Computed values

We ran PET-MAD-S 1.6 (machine-learned potential) on Zr3Ir2RhIn3 (P-62m) and found that its bulk modulus is 142 GPa.
When CaY2Au2AgIn3 (Cm) is calculated with PET-MAD-S 1.6 (machine-learned potential), the bulk modulus is 68 GPa.
We ran rVV10 on C18H10F2N2 (P21/c) and found that its bulk modulus is 14 GPa.
When Ti6Al2P (P-62m) is calculated with PET-OMat-S (machine-learned potential), the bulk modulus is 120 GPa.